First-principles data

crystal & case & method & remark & result \\
\hline
amorphous Si4O5N2 & one He atom, at one cell's bottleneck, in a ring of 7 Si, 1 N and 6 O atoms, centred 1.94 Å from the nearest atom of the undisturbed glass, closest contact He to O 2.20 Å & transition-state theory on r2SCAN+rVV10 & not checked against measurements; a learned potential made the glass; uncertain by an order of magnitude or more; a real film may be far more permeable & log10 of the permeability in mol/(m s Pa) (that cell's, dilute gas, 25 °C) -24.1; log10 of the permeability in mol/(m s Pa) (that cell's, dilute gas, 200 °C) -20.1; log10 of the permeability in mol/(m s Pa) (that cell's, dilute gas, 400 °C) -18.0; log10 of the permeability in mol/(m s Pa) (that cell's, dilute gas, 900 °C) -16.0 \\
the gas-phase ion-pair formation e⁻ + TaF4(NHMe) → TaF3(NHMe)⁺ + F⁻ + e⁻ & - & r2SCAN-D4//ωB97X-D3(BJ) & not checked against measurements & thermochemical threshold energy at 0 K 9.45 eV \\
alpha-aluminum oxide & $\mathrm{Sb_{Al}}$, defect charge -2, Sb in a relaxed off-site position, scattering by free carriers excluded, 1e20 defects per cm³, mean over crystal directions & HSE06 (partly with r2SCAN force constants) + T-matrix and Boltzmann transport & the same calculation in r2SCAN missed its lab check on dopants that give free carriers; the defect's scattering is probably a little low; may not be converged in the phonon mesh; the change in the bonds probably reaches beyond the atoms calculated & lattice thermal conductivity at 300 K (free paths limited by boundaries to 20 nm) 9.10 W/(m K); lattice thermal conductivity at 300 K (free paths limited by boundaries to 100 nm) 13.1 W/(m K); lattice thermal conductivity at 300 K (free paths limited by boundaries to 1000 nm) 18.3 W/(m K) \\
tetragonal PbTiO$_{3}$ with Sc replacing Ti at the 180° domain wall on (100) & a and b constrained to SrTiO$_{3}$ substrate values, total defect charge q = -1, defect at x, y, z = (0.5, 0.5, 0.5) in the non-polar parent phase cell, one per 65 Å² of wall area, no bowing or kinks during wall motion & r2SCAN+rVV10 & not checked against measurements & barrier for the same area of wall without the defect 0.317 eV \\